DFT (PBEsol) gives the band of the antisymmetric N-C stretch of CH3 bonded to N (mixed with the rock of CH3 bonded to N; 3 modes per cell) at the reacting site before the step O-Mo(NMe2)3* → O-MoH(NMe2)2* + MeN=CH2 (earlier: Mo(NMe2)4 binds at O-H and loses NMe2 as HNMe2) on α-cristobalite SiO₂(101) slab bearing 4.9 single silanols (≡Si-OH) per square nanometer of surface (in-plane cell area of 1.6 nm²) (remark: not checked against measurements; rough, from few k-points) an infrared intensity (per cell, summed over both in-plane directions) of 75 km/mol.